{"formula": "NiPd2CoFe3Mn", "sg": "C2/m", "xc": "DFT (PBEsol)", "remark": "doubtful: the cell and its end members may not have kept one structure", "energy of mixing from Fe4CoPd2Ni and Mn4CoPd2Ni in the I4/mmm structure [meV/atom]": 29.60}